Simulation summary

Calculations on Cd on In's site next to S on P's site in zinc-blende InP [F-43m] (charge 0) with r²SCAN (remark: such values missed their lab check, which had only other elements; one k-point can split like atoms by about 0.3 eV) yield an initial-state P 2p BE shift vs. the perfect crystal (avg. of 3 atoms, 3.2 Å from defect center) of -0.26 eV, an initial-state In 3d BE shift vs. the perfect crystal (avg. of 3 atoms, 3.3 Å from defect center) of 0.38 eV, an initial-state P 2p BE shift vs. the perfect crystal (avg. of 2 atoms, 4.4 Å from defect center) of 0.07 eV, an initial-state In 3d BE shift vs. the perfect crystal (avg. of 3 atoms, 5.2 Å from defect center) of -0.10 eV and an initial-state P 2p BE shift vs. the perfect crystal (avg. of 3 atoms, 5.3 Å from defect center) of 0.09 eV.